Calculated properties

Formula, Case, Method, Remark, Electric quadrupole coupling constant C_Q of the O-17 nucleus [MHz]
InGaZnO₄ (amorphous), "O atom (bonded to 3 In and 1 Ga; 3.34 Å from the defect) at an O vacancy holding two H (charge 0; as one H on metal and a hydroxyl; the missing O was bonded to 3 In; nearest metals In at 2.0 Å, In at 2.1 Å, In at 2.3 Å, Zn at 3.0 Å and Zn at 3.2 Å)", HSE06 on r²SCAN geometries, such values missed their lab check; a learned potential made the glass; it may ionize in a larger cell; includes a lasting rearrangement of the glass, 3.30